According to r²SCAN on r²SCAN+rVV10 geometries, 2H-WSe2 (P63/mmc) with Nb on 12.5% of the W sites (2.0×10²¹ cm⁻³) (bulk layered crystal, periodic array of neutral dopants, at the undoped r2SCAN+rVV10 lattice, no spin-orbit coupling) (remark: not checked against measurements) has a Fermi level depth below the valence band maximum (undoped host, rigid-band approximation, same hole concentration) of 0.456 eV and a g(EF) of the undoped host in the rigid-band model at equal hole concentration of 1.2e+22 per eV per cm³.
At the optB88-vdW//r²SCAN+rVV10 level, the reaction Ru(dmbd)(CO)3 → C9H9O3Ru* + H* (by C-H scission; Ru(dmbd)(CO)3 = tricarbonyl(2,3-dimethylbutadiene)ruthenium) on clean (001) surface of C54-type TiSi2 (supercell area of 1.57 nm²) (remark: r2SCAN+rVV10 missed its lab check on barriers; other bonds change too; the slab has a lower form) shows a reaction barrier from the adsorbed state of 1.12 eV and an apparent activation energy relative to the separated reactants of -1.71 eV.
According to DFT-PBEsol, the band of the skeletal bend at N bonded to two C, Hf and Si (mixed with the skeletal bend at Si bonded to two C, N and O; one mode per cell) at the reacting site after the step O-H* + SiMe2(NMe2)2 → O-SiMe2(NMe2)* + HNMe2 on hydroxylated m-HfO2(-111) surface (OH coverage: 2.3 nm⁻² terminal, 2.3 nm⁻² bridging) (simulation cell of 1.3 nm²) (remark: not checked against measurements; the product may have lower forms) has an IR intensity per cell with the field normal to the surface of 2.0 km/mol.
At the r²SCAN+rVV10 level, the reaction Si-Si + HF → Si-F + H-Si of one molecule with one Si-Si bond in a-SiC:H (42 at.% H, Si40C44H60) (single representative site, bond length 2.21 Å, nearest neighbors 1 H, 2 C and 1 Si for the attacked Si and 3 C and 1 Si for the leaving Si, whose other bonds lie at 88°, 100° and 115° to the breaking bond) (remark: the glass is a bond-switching model) shows a ΔZPE of the pre-reaction complex (vs. free molecule + bare glass) of 0.06 eV.
According to ωB97X-D3(BJ), the transition state of the gas-phase protolysis TiBr4 + H2O2 → Ti(OOH)Br3 + HBr (singlet path) has a forming H–Br bond length of 1.66 angstrom and a Mayer bond order of the developing hydrogen–bromine bond of 0.57.
At the DFT-PBEsol level, YIrGe2 (Immm) (r2SCAN structure, axes a < b < c) shows an areal ballistic conductance for transport normal to the (111) plane of 0.399 ×10¹⁵ S/m².
According to transition-state theory on rev-vdW-DF2//r²SCAN+rVV10, the reaction O-H* + O-Hf(OMe)3* → (O)2Hf(OMe)2* + MeOH (later ligand exchange; following O-H* + Hf(OMe)4 → O-Hf(OMe)3* + MeOH; the grafted Hf is bonded to one O and two OH of the surface) on a-SiO2 surface, OH coverage 4.1 nm⁻² (surface supercell of 1.45 nm²) (remark: r2SCAN+rVV10 missed its lab check on barriers; one patch of a glass that a learned potential made; the products lie above the transition state) has a log10 k (k in s⁻¹) at 100 °C of 11.0, a log10 k (k in s⁻¹) at 200 °C of 11.3, a log10 k (k in s⁻¹) at 300 °C of 11.5 and a log10 k (k in s⁻¹) at 400 °C of 11.7.
At the binary-encounter-Bethe (BEB) theory on Hartree-Fock orbitals with an ωB97M-V threshold level, gaseous LaCl2(OMe) (name: dichloro(methoxo)lanthanum) (remark: not checked against measurements; Hartree-Fock's electronic state may differ from DFT's) shows a maximum total electron ionization cross section σ_max of 15.6 Å² and an energy of the electron-impact ionisation cross-section maximum of 74 eV.
According to r²SCAN+rVV10//rev-vdW-DF2, the elementary step *SiClOH → *SiOH + *Cl on tetragonal-phase MoSi2(110) with mixed Mo/Si termination (remark: not checked against measurements) has a reaction energy for separately adsorbed reactants and products of -0.28 eV.
According to PBEsol on HSE06 geometries, the mean line of the regular Ga atoms inside the β-Ga2O3 in a stack of amorphous Al2O3 on (-201) β-Ga2O3 (remark: one small model of the interface; the glass has partly ordered) has a standard deviation of per-atom Ga 2p shifts in the initial-state approximation of 0.08 eV.
At the PBEsol with a finer k-mesh on r²SCAN+rVV10 geometries level, a shorted MIM structure with cobalt-terminated CoAl(001) plates and a (001)-oriented P4mm BaTiO3 insulator (16 cation planes thick, ending in TiO2 below and BaO above, CsCl-type CoAl strained to fit the film, abrupt single-domain model, at the bottom electrode) (remark: the same calculation in r2SCAN+rVV10 missed its lab check; carriers spilled into the film in r2SCAN+rVV10, so barriers and fields reflect a pinned band edge, not the interface; sensitive to spin; includes any change in the interface's bonding) shows an electron barrier change ΔΦn upon polarization switching (away from the electrode minus toward it) of 0.50 eV.
According to DFT-HSE06, the point defect B_O in corundum (aluminum oxide) (Δμi = 0 for all elements, relative to the elemental phases) (remark: not checked against measurements) has a formation energy with the Fermi level at midgap of 10.56 eV, a q minimizing the formation energy E_f(q) at EF = Eg/2 above the VBM of 2 e, an E_f(q = +3, EF = E_VBM) of -1.08 eV, an E_f(q = +2, EF = E_VBM) of 2.45 eV, an E_f(q = +1, EF = E_VBM) of 6.72 eV and an E_f(q = 0, EF = E_VBM) of 11.51 eV.
At the RPBE//rev-vdW-DF2 level, the reaction 2 TaBr5(g) + 13/2 [AlH(CH3)2]2(g) → Ta2Al(s) + 5 Al(CH3)3(g) + 4 Al(CH3)2Br(g) + 3 Al(CH3)Br2(g) + 13/2 H2(g) (remark: this method missed its lab check, putting depositions too far uphill) shows an electronic energy change of the reaction, ΔE of -0.85 eV, a ΔG_rxn (200 °C, each gas at 1 bar) of -8.51 eV, a ΔG_rxn (300 °C, each gas at 1 bar) of -9.99 eV and a ΔG_rxn (400 °C, each gas at 1 bar) of -11.46 eV.
According to scalar-relativistic CCSD(T), a neutral K atom interacting with a neutral Ta atom in vacuum (lowest-energy state found, with respect to the isolated atoms) (remark: not checked against measurements; lacks spin-orbit coupling, which matters here; less sure, as one determinant describes the pair poorly) has an interatomic potential energy U(r) at r = 2 Å of 3.103 eV and an interatomic potential energy U(r) at r = 2.2 Å of 1.586 eV.
According to DFT-PBEsol, the band of the rock of SiH2 bonded to C and Ge (mixed with the rock of CH3 bonded to Si; one mode per cell) at the reacting site after the step SiH3CH3(g) → SiH2CH3* + H* (at neighbouring atoms of two dimers in one row (bare Ge and bare Ge)) on clean Si(001)-(2×1) surface (simulation cell of 2.4 nm²) (remark: the product may have lower forms) has a harm. freq. of 420 cm-1.
According to rev-vdW-DF2, C(ads) on Ti5Si3(0001), Si/Ti-terminated (remark: the program warned about an electronic state) has a net atoms-in-molecules (AIM) charge of the adsorbate of -1.95 e, an adsorption-induced work function shift Δφ for a surface area of 1.44 nm² per adsorbate of -0.08 eV and a highest-frequency harmonic mode of the adsorbate of 726 cm-1.
According to optB88-vdW//r²SCAN+rVV10, the reaction N-H* + Hf(NMe2)4 → N-Hf(NMe2)3* + HNMe2 (Hf(NMe2)4 = tetrakis(dimethylamido)hafnium) at a full inhibitor layer of trichloro(propyl)silane (bound by Si(nPr)Cl3 + H* → SiC3H7Cl2* + HCl; 2.6 per nm²) on amorphous Si3N4 with 4.3×10¹⁴ cm⁻² NH2 and 4.3×10¹⁴ cm⁻² NH (supercell area of 1.16 nm²) (remark: not checked against measurements; its edge-sharing tetrahedra may be unusually reactive; one patch of a glass that a learned potential made; the separated products may be too high; the slab has a lower form) has a ΔEr for non-interacting reactants going to non-interacting products of -0.03 eV.
According to rev-vdW-DF2, Cl adlayer on the Si-terminated NbSi2(10-12) surface (A = 1.53 nm²) (remark: the surface itself rearranges; may be far too high, as forms that rebuild the surface were set aside) has a work function at a coverage of 12.4 per nm² of 5.58 eV and a mean Bader charge per adsorbate at 12.4 per nm² of -0.65 e.
At the ωB97M-V//ωB97X-D3(BJ) level, the gas-phase dissociation RhCp(PH3) → Rh(PH3) + Cp (remark: not checked against measurements; a ground state's spin is unsure) shows a dissociation energy at 0 K of 2.78 eV.
At the scalar-relativistic CCSD(T) level, an isolated pair of neutral Mg and V atoms (lowest electronic state found, relative to the separate atoms) (remark: not checked against measurements) shows an interatomic potential energy U(r) at r = 0.45 Å of 821.3 eV, an interatomic potential energy U(r) at r = 0.5 Å of 600.0 eV, an interatomic potential energy U(r) at r = 0.6 Å of 346.4 eV, an interatomic potential energy U(r) at r = 0.7 Å of 219.8 eV, an interatomic potential energy U(r) at r = 0.9 Å of 100.3 eV and an interatomic potential energy U(r) at r = 1 Å of 65.33 eV.
According to DFT-HSE06, the oxygen vacancy near the interface between a HfO2/SiO2 stack and Si0.75Ge0.25(001) strained to the silicon lattice (2.2 Å into the amorphous SiO2 from interface 1, the upper (001) face of Si0.75Ge0.25 against SiO2, at a site bonded to 2 Si) (remark: one site in one model; one charge is only metastable; not converged with the cell's size; this method missed its lab check) has an Et − Ev (+1/0), Si0.75Ge0.25 of -1.13 eV, a depth of the (+1/0) level below the Si0.75Ge0.25 conduction band minimum of 2.04 eV, an E(+1/0) − EV, with EV of amorphous SiO2 of 2.93 eV, a trap level (+1/0) below EC of a-SiO2 of 4.54 eV, an E(+1/0) − EV, with EV of amorphous HfO2 of 2.33 eV and a trap level (+1/0) below EC of a-HfO2 of 3.23 eV.
According to rev-vdW-DF2, RuO3(OH) on Ru(10-15) has a net atoms-in-molecules (AIM) charge of the adsorbate of -1.91 e, an adsorption-induced work function shift Δφ for a surface area of 1.35 nm² per adsorbate of 0.31 eV and a highest-frequency harmonic mode of the adsorbate of 3519 cm-1.
At the DFT-r2SCAN level, the 36 In atoms in amorphous oxide with a metal composition of In:Ga:Zn = 3:1:2 (pristine, quenched model 5) (remark: not checked against measurements; a learned potential made the glass) shows an atom-to-atom spread (1σ) of the initial-state In 1s shift of 0.24 eV, a minimum initial-state ΔBE(In 1s) referenced to the average BE of -0.66 eV and a largest positive deviation of the initial-state In 1s core-electron binding energy (CEBE) from its mean over the atoms of 0.41 eV.
At the DFT-r2SCAN level, Ni at the Σ11 (113)[1-10] symmetric tilt grain boundary in fcc Rh (one solute atom per 0.84 nm²) (remark: this method missed its lab check) shows a segregation energy at the most stable site, relative to a substitutional site in bulk Rh (negative = favorable segregation) of -0.08 eV.
At the rev-vdW-DF2 level, the splitting of an adsorbed C2H4 molecule into 2 CH2 adspecies on Al/Ni-terminated NiAl(110) (remark: not checked against measurements) shows a reaction energy for separately adsorbed reactants and products of 1.09 eV.
At the PBEsol ΔSCF on r²SCAN+rVV10 geometries level, an O atom (bonded to C, and to 2 Mo of the surface; one of 2 alike) of intact adsorbed Mo(CO)6 on bare Mo(110) slab (0.89 nm⁻² coverage) (remark: its lab check passed, but had no case like this; partly dissociated, with a bond stretched by over 18%) shows an O 1s core-level binding energy relative to EF (calibrated against one experimental peak) of 531.37 eV.
At the optB88-vdW//r²SCAN+rVV10 level, the reaction Hf(NEtMe)4 → C12H31HfN4* + H* (by C-H scission; Hf(NEtMe)4 = tetrakis(ethylmethylamido)hafnium) at a full inhibitor layer of pyridine (bound by pyridine → C5H4N* + ½ H2; 4.7 per nm²) on Cu(111) (clean surface) (supercell area of 1.48 nm²) (remark: not checked against measurements; the inhibitors move aside, over an unknown barrier) shows a reaction energy to the adsorbed products, relative to the separated reactants of 1.48 eV.
According to PBEsol on r²SCAN geometries, the point defect Pt_Si in tungsten disilicide (I4/mmm) (remark: not checked against measurements; may not be converged with the cell's size) has a defect formation energy of dissolved Pt, chemical potentials fixed by bulk Pt and bulk Si of 1.96 eV.
At the r²SCAN + Boltzmann transport with a constant mean free path level, CaAu2Si2 (I4/mmm) (r2SCAN structure) (remark: this method missed its lab check; the bands' parts of the mean Hall coefficient nearly cancel, so unequal scattering could change even its sign) shows an apparent carrier concentration from the magnitude of the mean Hall coefficient at 295 K of 17.8 ×10²² cm⁻³ and a Hall mobility at 295 K normalized to a 1 nm mean free path of 0.235 cm²/(V s).
According to PBE0-D3(BJ)/SMD//B3LYP-D4 with 12 explicit outer waters, the aqueous equilibrium [SiO2(OH)2]²⁻ + C6H6O2 ⇌ [SiO(C6H4O2)(OH)2]²⁻ + H2O (ligand, in any protonation state: catecholate) (remark: not checked against measurements, and ωB97M-V/SMD's mean absolute error on binding constants is 1.8 log units) has a decadic logarithm of Keq at 25 °C of 1.8.
At the HSE06 (relaxed in HSE06) level, O_i in a-In-Zn-O (In:Zn = 1:5) (at a site where it rests at charge 0 as a peroxide ion, with O bonded to Zn at 1.96 Å, Zn at 2.01 Å, Zn at 2.17 Å, and O bonded to Zn at 2.05 Å, In at 2.20 Å) (remark: a learned potential made the glass; not checked against measurements, and a related check on crystals missed; one site in one model; a lower form of another sort isn't counted) shows a (0/−) thermodynamic transition level below the conduction band edge of 0.19 eV, a (−/2−) thermodynamic transition level below the conduction band edge of 1.02 eV, a (0/−) thermodynamic transition level above the valence band edge of 1.83 eV and a (−/2−) thermodynamic transition level above the valence band edge of 0.99 eV.
At the ωB97M-V//r²SCAN+rVV10 level, the reaction Sn(CH3)* + 3 F* → Sn vacancy + SnF3(CH3)(g) at a top Sn atom (originally bonded to 5 O and 1 F) on SnO2(110) (rutile, fluorinated, F coverage 9.3 nm⁻²) (cell area 1.29 nm²) (remark: not checked against measurements; a state may be metastable; sensitive to the slab's thickness) shows an energy to desorb the etch product of 5.76 eV.